First-principles data

SrBeBiH (P3m1) was studied in HSE06, where its theoretical lowest direct bandgap equals 2.48 eV.